the reactant complex of the gas-phase ligand exchange WOF4 + Al(N(CH3)2)3 → WO(N(CH3)2)F3 + Al(N(CH3)2)2F (singlet) was studied in PW6B95-D3(BJ)//ωB97X-D3(BJ) (remark: not checked against measurements), where its enthalpy at 298 K relative to the separated reactants equals -136.1 kJ/mol.
Within PBE0-D3(BJ)//ωB97X-D3(BJ), the encounter complex in the gas-phase protolytic reaction of Ti(OH)₂F₂ with H₂O yielding Ti(OH)₃F and HF (singlet) (remark: not checked against measurements) is found to have an enthalpy at 298 K relative to the separated reactants of -36.5 kJ/mol.